According to DFT (r2SCAN), tetragonal ZrNbMn2 (P4/mmm, No. 123) has a ΔH_f of 0.00 eV per atom. According to DFT (r2SCAN), hexagonal Sc4AlC2Bi (P-6m2, No. 187) has a ΔH_f of -0.65 eV per atom. At the DFT (r2SCAN) level, Sc2ZrNiAu2Al3 (Amm2) shows a ΔH_f of -0.77 eV per atom. Experiment gives UP2O7 (Pa-3) a formation enthalpy of -2852 kJ/mol (powder, 298.15 K, solution calorimetry). At the r2SCAN+U level, orthorhombic UP2O7 (Pna21, No. 33) shows a ΔH_f of -2.89 eV per atom. According to DFT (r2SCAN), tetragonal Mg2FePd9 (P4/mmm, No. 123) has a ΔH_f of -0.36 eV per atom. At the DFT (r2SCAN) level, cubic Y4NiAg (F-43m, No. 216) shows a ΔH_f of -0.25 eV per atom. According to r2SCAN+rVV10, monoclinic Tl3RhO3 (P21/m, No. 11) has a ΔH_f of -0.78 eV per atom. According to DFT (r2SCAN), monoclinic CuAu2Sn4 (C2/m, No. 12) has a ΔH_f of -0.04 eV per atom. As measured, TlF (Pbcm) has a formation enthalpy of -324.7 kJ/mol (298 K). According to r2SCAN+rVV10, tetragonal thallous fluoride (P4/nmm, No. 129) has a ΔH_f of -1.89 eV per atom. According to r2SCAN+rVV10, orthorhombic Sr2Sn2Bi (Cmmm, No. 65) has a ΔH_f of -0.72 eV per atom. At the DFT (r2SCAN) level, monoclinic YRhZn11 (C2/m, No. 12) shows a ΔH_f of -0.29 eV per atom. At the DFT (r2SCAN) level, orthorhombic Y2Rh4IrB4 (Fmmm, No. 69) shows a ΔH_f of -0.81 eV per atom. According to DFT (r2SCAN), monoclinic Ag2Be2F7 (C2/m, No. 12) has a ΔH_f of -2.47 eV per atom. At the r2SCAN+rVV10 level, hexagonal Sr2Au2SbAs (P-6m2, No. 187) shows a ΔH_f of -1.01 eV per atom. At the DFT (r2SCAN) level, orthorhombic Ni3PdSi4 (Pmm2, No. 25) shows a ΔH_f of -0.39 eV per atom. At the DFT (r2SCAN) level, ScRhPo (F-43m) shows a ΔH_f of -0.94 eV per atom. According to DFT (r2SCAN), trigonal Ba3Mg2Au4Ga2 (P-3m1, No. 164) has a ΔH_f of -0.61 eV per atom. At the DFT (r2SCAN) level, tetragonal Sr2Zn3InSn4 (P-4m2, No. 115) shows a ΔH_f of -0.37 eV per atom. According to DFT (r2SCAN), tetragonal V5W2Cr (I4/mmm, No. 139) has a ΔH_f of -0.01 eV per atom. According to r2SCAN+U, In2PuCl6 (P21/c) has a ΔH_f of -1.58 eV per atom. According to DFT (r2SCAN), cubic K4GdNp3O12 (Im-3m, No. 229) has a ΔH_f of -2.98 eV per atom. At the DFT (r2SCAN) level, rhombohedral AgAsS2O8 (R-3, No. 148) shows a ΔH_f of -1.11 eV per atom. At the r2SCAN+rVV10 level, rhombohedral Fr2HBr (R-3m, No. 166) shows a ΔH_f of -1.07 eV per atom. At the DFT (r2SCAN) level, monoclinic EuBiO2F (P21/m, No. 11) shows a ΔH_f of -2.52 eV per atom.